Crystal & Symmetry & Theory & Relative coherence contribution to the lattice thermal conductivity at 300 K (BTE, r2SCAN) [%] & κL,max/κL,min at 300 K (r2SCAN, BTE) & r2SCAN BTE phonon thermal conductivity κph in the direction of poorest heat conduction at 300 K [W m-1 K-1] & Average phonon broadening relative to mode frequency at 300 K from the BTE with the r2SCAN functional [%] & r²SCAN+rVV10 κl,avg at T = 300 K [W m-1 K-1] \\
\hline
Cd4TeSe3 & R3m & Boltzmann equation in r²SCAN+rVV10 & 4.00 & 1.10 & 3.26 & 3.00 & 3.5 \\